Computed values

compound & symmetry & system & functional & result \\
\hline
AgZnGaS3 & No. 8 & - & G0W0@r2SCAN & bandgap calculated with G0W0 2.15 eV \\
CaPtGa5 & No. 123 & neutral vacant Ga site (VGa), Ga-rich & r2SCAN & defect formation enthalpy ΔH_f 0.6 eV \\
CaMg2P2 & No. 164 & - & HSE06 & calculated smallest direct gap 3.19 eV \\
monoclinic Nb6C5(010) slab & - & - & the study of adsorption in BEEF-vdW (on RPBE's structures) & BEEF-vdW ensemble uncertainty in the H adsorption energy 0.07 eV; standard deviation σ_BEEF of the binding energy of adsorbed OH 0.27 eV; standard deviation of E_ads(H) − E_ads(OH) over the BEEF-vdW ensemble 0.23 eV \\
Ta3Ge & No. 82 & - & LDA & bulk modulus 222 GPa \\
CaPtSi & No. 198 & - & r2SCAN & bulk modulus 92 GPa \\
SrNi4Sn2 & No. 140 & - & LDA & calculated VBM–CBM gap 0.0 eV \\
Ge3Te4 & R-3m & - & r2SCAN+rVV10 & bulk modulus 38 GPa \\